With r2SCAN (VASP), we obtain for In_Si at a triple Shockley stacking fault (3SSF) of type (5,3) on (0001) in SiC (space group #186) (4H polytype, Zhdanov symbol read towards the Si-terminated face, charge state q = -1) (remark: not checked against measurements; uncertain by about 0.01 eV from the potential step across the fault) a segregation energy (on the site nearest the fault plane, negative if bound, from the bulk's hexagonal site, from the side of the polar fault on which the guest's energy is lower) of 0.144 eV and a segregation energy (on the lowest site near the fault, negative if bound, from the bulk's hexagonal site, from the side of the polar fault on which the guest's energy is lower) of 0.059 eV.
With RPBE on r2SCAN geometries, we obtain for Y substituting for Nb at the (112) coherent twin boundary in Nb (space group #229) (with an in-plane translation away from the ideal structure) (remark: not checked against measurements; the reference site may not be converged) a segregation energy (on the site nearest the fault plane, negative if bound) of -0.204 eV.
With r2SCAN (VASP), we obtain for Mg substituting for Al at the (111) coherent twin boundary in Al (space group #225) (remark: not checked against measurements) a segregation energy (on the site nearest the fault plane, negative if bound) of 0.008 eV and a segregation energy (on the lowest site near the fault, negative if bound) of -0.035 eV.
Calculations on one Ni atom filling a single Si vacancy 3.0 Å beneath the Co/Si-terminated (100) facet of CoSi with r2SCAN+rVV10 on rescaled rev-vdW-DF2 geometries (remark: the same calculation in rev-vdW-DF2 missed its lab check on pure metals; the slab may have a lower magnetic state) yield a segregation energy (from the like site 4.4 Å deep, negative if this site is favored) of -0.01 eV.
With HSE06 on r2SCAN geometries (VASP), we obtain for substitutional Tl on the Ga sublattice at an anti-phase boundary on (110) in GaAs (space group #216) (with an in-plane translation away from the ideal structure, q = 0) (remark: not checked against measurements; the reference site may not be converged) a segregation energy (on the site nearest the fault plane, negative if bound) of -0.177 eV.
With RPBE on r2SCAN geometries, we obtain for Pt substituting for Mo at the (112) coherent twin boundary in Mo (space group #229) (remark: not checked against measurements) a segregation energy (on the site nearest the fault plane, negative if bound) of -0.547 eV and a segregation energy (on the lowest site near the fault, negative if bound) of -0.587 eV.
Calculations on Mo on Cu's site at the extrinsic stacking fault on (111) in Cu (space group Fm-3m) with RPBE on r2SCAN geometries (remark: not checked against measurements) yield a segregation energy (on the site nearest the fault plane, negative if bound) of 0.011 eV and a segregation energy (on the lowest site near the fault, negative if bound) of -0.001 eV.
Calculations on Ta in place of one Ni atom 0.7 Å below the Si-terminated NiSi2(111) surface with rev-vdW-DF2 (remark: this method missed its lab check on pure metals; reference state: a whole plane shifted sideways, so it may depend on the slab's size) yield a segregation energy (from the like site 3.8 Å deep, negative if this site is favored) of -0.87 eV.